- tetragonal GaInNa2Te4 in I-4, #82: PBEsol mean electron effective mass 0.19 m_e
- monoclinic HgCdSb4S8 in C2/m, #12: HSE06+D3(BJ) mean electron effective mass 0.29 m_e
- trigonal Sc2O2S in P-3m1, #164: TASK mean electron effective mass 0.83 m_e
- CaSr2Br6 in R-3m: rVV10 mean electron effective mass 0.32 m_e
- rhombohedral SnSrS3 in R-3c, #167: MGGAC mean electron effective mass 0.99 m_e
- BiAsTe2S in P2/m: MS1 mean electron effective mass 0.09 m_e
- rhombohedral InLiNa2Cl6 in R3, #146: LDA mean electron effective mass 0.78 m_e
- tetragonal HgLi2SiSe4 in I-42m, #121: PBEsol mean electron effective mass 0.16 m_e
- triclinic AuLiSrGeS2Se2 in P1, #1: rev-vdW-DF2 mean electron effective mass 0.42 m_e
- orthorhombic Cs3FrBr4 in Cmmm, #65: PBEsol mean electron effective mass 0.35 m_e
- orthorhombic Ba4Se2STe in Pmmm, #47: MGGAC (remark: doubtful) mean electron effective mass 0.43 m_e
- tetragonal HfSeH2 in I4mm, #107: WC mean electron effective mass 0.41 m_e
- orthorhombic InSc4N5 in Immm, #71: r2SCAN mean electron effective mass 0.34 m_e
- monoclinic Sn5HfSe12 in C2, #5: SG4 (remark: doubtful: it relaxed to a cell whose proportions differ from the given one's by over 8%) mean electron effective mass 0.63 m_e
- SrSnSO6 in P312: PBEsol mean electron effective mass 0.43 m_e
- tetragonal AuSbO4 in I-4, #82: HLE16 (remark: doubtful) mean electron effective mass 3.54 m_e